DFT results

r²SCAN+rVV10 gives hexagonal KGeAs in P63mc an energy of formation of -0.4 eV per atom.